compound, space group, system, functional, ionization energy [eV]
orthorhombic BN, "Fmm2, no. 42", "two-dimensional crystal, 1 monolayer", LDA, 6.1